First-principles data

CaNb3O8 (space group Cm) by r2SCAN => volume 14.4 Å^3/atom
KBaP3O9·3H2O (space group P-1) by r²SCAN0 => calculated electronic band gap 8.31 eV
Co6Sc12Te (space group Im-3) by r2SCAN => volume 19.2 Å^3/atom
Nb12Li7O24 (space group P-1) by r2SCAN => volume 10.9 Å^3/atom
Co2CaGe2 (space group I4/mmm), (105) facet by r2SCAN => workfunction 3.63 eV
PdSr2O3 (space group Immm) by r²SCAN+rVV10 => E_f -2.35 eV per atom
Sc2YN3 (space group P-3m1) by r²SCAN+rVV10 => density 4.94 g cm⁻³, signed distance to the hull of all other phases (positive above) 54 meV/atom, E_coh 6.66 eV per atom
AlFe5Mn2 (space group P4/mmm), double counting: fixed, bands: pbesol, kelvin: 600 by PBEsol+DMFT at 600 K with a fixed double counting => magnetic-ion contribution to the states at the poorer edge of the DMFT gap (0 if there is no gap or a wide band sets it) 0.00 %, DMFT lasting moment m averaged over the Mn sites 2.29 Bohr magnetons
CuC6H10O4N2·2H2O (space group P2_1) by r²SCAN+rVV10 => bulk modulus B 21 GPa
AlSrSi5O2N7 (space group P1) by AFQMC on cohesion (against r²SCAN) => AFQMC correction to the cohesive energy 0.03 eV per atom
hexagonal ZnLiSb (space group P6_3mc) by AFQMC on cohesion (against r²SCAN) => AFQMC correction to the cohesive energy 0.02 eV per atom
Th3B2C3 (space group P2/m), (011) surface by r2SCAN => workfunction 2.84 eV
Ni5(PO4)4 (space group P-1) by r²SCAN+U => net magnetic moment μ 0.00 μB per atom
Al3IrTi2 (space group P6_3/mmc) by r2SCAN => elastic shear modulus 93 GPa, Young modulus 232 GPa
AgLaBaS3 (space group Pnma) by r²SCAN+rVV10 => calculated minimum direct band gap 2.14 eV
Mn2Ba3O7 (space group I4/mmm) by r²SCAN+U => net magnetic moment μ 0.00 μB per atom
SnSc3B (space group Pm-3m) by r²SCAN+rVV10 => density 4.41 g cm⁻³, signed distance to the hull of all other phases (positive above) -3 meV/atom, E_coh 5.18 eV per atom, density of states at the Fermi energy 0.24 per eV per atom
Mn3O4 (space group I41/amd), u: 3.5, double counting: following, bands: pbesol, kelvin: 600 by PBEsol+DMFT at 600 K with U = 3.5 eV => magnetic-ion contribution to the states at the poorer edge of the DMFT gap (0 if there is no gap or a wide band sets it) 67 %
ScTi2Ga4 (space group I4/mmm), no spin by r2SCAN => elastic shear modulus 70.4 GPa, Young modulus 174 GPa
InScS3 (space group I4_1/amd), (211) facet by r2SCAN (remark: may be polar) => surface energy 0.58 J/m2
KGeP (space group P6_3mc) by r2SCAN => E_f -0.38 eV per atom
Cu2SiTe3 (space group Cc) by r²SCAN+rVV10 => E_f -0.09 eV per atom
Ir2Fe3 (space group C2/m), (110) facet by r2SCAN => surface energy 2.57 J/m2
GaCr2V3 (space group P-3m1), (10-11) facet, no spin by PBEsol => surface energy 3.04 J/m2